First-principles data

According to optB86b-vdW, tetragonal OsCrTa₂ (P4/mmm) has a formation energy of -0.29 eV/atom.
According to PET-OMAD-S (machine-learned potential), orthorhombic Sc₂Sr₂Se₅ (Ima2) has a formation energy of -1.77 eV/atom.
According to LAK, tetragonal InSc₂YC (P4/mmm) (remark: doubtful: it includes the strain energy of another functional's geometry) has a formation energy of -0.70 eV/atom.
At the HSE06 level, trigonal Sn₂Pd₂YCa (P3̄m1) shows a formation energy of -0.97 eV/atom.
At the LDA level, monoclinic AlB₃N₄ (Cm) (remark: doubtful: it includes the strain energy of another functional's geometry) shows a formation energy of -1.34 eV/atom.
At the HSE06 level, C18H19Cl2FeN6O3S2 (Cc) (remark: doubtful: it includes the strain energy of another functional's geometry) shows a formation energy of -0.18 eV/atom.
At the PBEsol level, Li3CrO8 (I-42m) shows a formation energy of -1.22 eV/atom.
According to WC, monoclinic SnIn₂I₄ (C2/m) has a formation energy of -0.58 eV/atom.
According to vdW-DF-cx, In₂Ni₃Se₂ shandite (remark: doubtful: it includes the strain energy of another functional's geometry) has a formation energy of -0.25 eV/atom.
At the WC level, tetragonal GaAlS₂Te (P4₃) (remark: doubtful: it includes the strain energy of another functional's geometry) shows a formation energy of -0.74 eV/atom.
According to SevenNet-0 (machine-learned potential), tetragonal AuZnAg₈La₁₀ (I4/mmm) has a formation energy of -0.33 eV/atom.
At the PBEsol level, cubic Mg₅La (F4̄3m) shows a formation energy of -0.02 eV/atom.
At the PET-OMAD-S (machine-learned potential) level, trigonal Pt₂RhRu₅ (P3m1) shows a formation energy of 0.02 eV/atom.
At the PET-OMat-S (machine-learned potential) level, rhombohedral AlFe₃Mn₂S₈ (R3̄m) shows a formation energy of -0.53 eV/atom.
At the PET-OMAD-S (machine-learned potential) level, In4Bi (P-3m1) shows a formation energy of 0.02 eV/atom.
At the LDA level, Pb2TeSe6 (P-31m) (remark: doubtful: it includes the strain energy of another functional's geometry) shows a formation energy of -0.09 eV/atom.
At the N12 level, orthorhombic AlInAsSb (Pmmn) shows a formation energy of 0.04 eV/atom.
According to r2SCAN, monoclinic Sn₃Cd₃S₄Se₂ (C2/m) has a formation energy of -0.53 eV/atom.
At the PBEsol level, orthorhombic Ga₂BaSe₂Te₂ (Cccm) shows a formation energy of -0.91 eV/atom.
According to r2SCAN, trigonal RaP₂O₆ (P3̄1m) has a formation energy of -2.47 eV/atom.
According to PET-OMat-S (machine-learned potential), trigonal Cd₂SnPb₃Te₆ (P3m1) has a formation energy of -0.35 eV/atom.
According to HSE06, Al5Zn (Pmma) (remark: doubtful: it includes the strain energy of another functional's geometry) has a formation energy of 0.06 eV/atom.
According to GAM, hexagonal NiCoBa₂Sb₂ (P6̄m2) (remark: doubtful) has a formation energy of -0.16 eV/atom.
At the r2SCAN level, LaIrC2 (P41) shows a formation energy of -0.49 eV/atom.